SevenNet-l3i5 (machine-learned potential) predicts that ordered HgS₀.₄Se₀.₄Te₀.₂ (Imm2) (remark: without LO-TO splitting) has a top zone-centre optical mode of 232 cm^-1.